First-principles data

Zr on the Y site in LaY2In9 (space group P4/mmm, no. 123) (1/4 substitution) was studied in DFT-r2SCAN, where its substitution energy equals 0.96 eV.
Within DFT-r2SCAN, Sb on the Se site in ordered Cd0.125Zn0.875S0.875Se0.125 (space group P3m1, no. 156) (1/4 substitution) is found to have a substitution energy of 2.40 eV.
Within DFT-HSE06, P substituting for C in tetragonal YC2 (space group I4/mmm) (1 in 16) is found to have a substitution energy of 0.56 eV.
Zn substituting for Ca in CaCrF6 (space group R-3) (1 in 4) was studied in DFT-r2SCAN, where its substitution energy equals 5.33 eV.
Within DFT-r2SCAN, Ge substituting for Zn in chalcopyrite ZnSnAs2 (space group I-42d) (1 in 8) (remark: doubtful) is found to have a substitution energy of 2.00 eV.
Within SevenNet-0 (machine-learned potential), Sb on the Se site in Cu2PdGeSe4 (space group I-42m, no. 121) (1/16 substitution) is found to have a substitution energy of 0.55 eV.
Bi on the Sn site (site 3 of 3) in ordered SnSSe0.75Te0.25 (space group Cm, no. 8) (1/8 substitution) was studied in MS0 (remark: doubtful: it includes the strain energy of another functional's geometry), where its substitution energy equals 1.05 eV.
Ni on the Pd site (site 4 of 4) in TaPd3 (space group P21/m, no. 11) (1/24 substitution) was studied in rMS-RPBEl (remark: doubtful: it includes the strain energy of another functional's geometry), where its substitution energy equals 0.43 eV.